Computed values

We ran DFT (r2SCAN) on RbK2LaCl6 [R3] (+4.5% [0001] uniaxial strain) and found that its energy relative to the unstrained cell is 2.174 meV/atom and its uniaxial stress, positive in tension is 0.445 GPa.
When KGaSnSeS3 [P1] is calculated with HSEsol (remark: without LO-TO splitting), the highest zone-center phonon frequency is 379 cm⁻¹.
We ran MS2 on GeSi3 [Cc] (+3% uniaxial strain along [100]) and found that its density of states within about 0.2 eV of the Fermi level is 0.029 states/eV per atom, its energy relative to the unstrained cell is 8.476 meV/atom and its uniaxial stress, positive in tension is 4.869 GPa.
When MgCd4Se3Te2 [R3m] is calculated with DFT (PBEsol), the volume is 30.1 Å³ per atom.
When LiClF [I4/mmm] is calculated with PET-MAD-S 1.6 (machine-learned potential), the formation energy is -1.94 eV per atom.
When Al2B4As5P [Cm] is calculated with hybrid DFT (HSE06), the energy of mixing from AlB2As3 and AlB2P3 in the P3m1 structure is 14.18 meV/atom.
We ran DFT (r2SCAN) on Y6AlGaSe4 [C2/m] (+1.5% biaxial strain in the (001) plane, other dimensions held) (remark: without LO-TO splitting) and found that its highest zone-center phonon frequency is 298 cm⁻¹.
We ran hybrid DFT (HSE06) on gamma-Ge3N4 (-1% [001] uniaxial strain) and found that its calculated smallest direct gap is 3.428 eV, its energy relative to the unstrained cell is 0.967 meV/atom and its uniaxial stress, positive in tension is -3.151 GPa.
When Ga7N2P5 [R3m] is calculated with SevenNet-l3i5 (machine-learned potential), the elastic constant C44 is 38.12 GPa, the Poisson's ratio (Hill average) is 0.302, the Vickers hardness (empirical estimate) is 5.999 GPa, the longitudinal speed of sound in a polycrystal is 5.649 km/s, the transverse speed of sound in a polycrystal is 3.011 km/s and the elastic Debye temperature is 381.0 K.
When NaGaVO4 [I-4] is calculated with DFT (PBEsol), the formation energy is -2.02 eV per atom.
We ran PET-OMat-S (machine-learned potential) on NiZn2 [P-3m1] and found that its volume is 13.1 Å³ per atom.
When RbCuTe [P-6m2] is calculated with PET-OMat-S (machine-learned potential), the lowest optical phonon at the zone centre (negative if imaginary) is 64.62 cm⁻¹.
When Zr3SSe3Te2 [P3m1] is calculated with DFT (r2SCAN), the calculated band gap is 0.00 eV.
When Ge2Si2C [R3m] (+2.4% biaxial strain parallel to (0001)) is calculated with DFT (r2SCAN), the strain normal to the (0001) plane is -0.844 %.
We ran PET-OMat-S (machine-learned potential) on Hf2CuIn [P4/mmm] and found that its shear modulus (Hill average) is 38.65 GPa, its Young's modulus (Hill average) is 103.6 GPa, its elastic constant C11 is 140.8 GPa, its elastic constant C12 is 93.74 GPa, its elastic constant C13 is 89.59 GPa and its elastic constant C33 is 149.8 GPa.
We ran DFT (r2SCAN) on MgCd2F6 [P-31m] and found that its volume is 13.1 Å³ per atom.